Computed values

HfSn3S5Se3 (Cm), I substituting for Se (site 2 of 3), 1 in 6 by r2SCAN meta-GGA → substitution energy 0.15 eV
TiLu₂O₅ (P2₁/m), point defect Va_O⁰ (next to 3 Lu and 1 Ti), calculated in a cell of 32 atoms by r2SCAN meta-GGA → theoretical largest energy gap near the Fermi level 2.516 eV, theoretical HOMO-LUMO gap 0.801 eV
Pd₈Pt (I4/mmm), (001)-oriented surface, 5.8 Å slab by BEEF-vdW (remark: doubtful) → mean density of states in a window of roughly ±0.2 eV centred on EF 2.357 states/eV per atom
Ba₂SeTe (R3̄m), (112̄0)-oriented surface, 9.5 Å slab by HSE06 hybrid DFT → E_surf 0.54 J/m²